With PBEsol, we obtain for the point defect N_O (site 1 of 3) in Pb2ZrTiO6 (space group #107) (x_N = 16.7%) (remark: doubtful) a largest local spin magnetic moment μ_spin of 0.490 μB.

With LDA, we obtain for the point defect Zn_Ga (site 2 of 2) in YScGa4N6 (space group #8) (x_Zn = 25%) a net magnetic moment of the simulation cell (spin only) of 0.965 μB and a largest local spin magnetic moment μ_spin of 0.299 μB.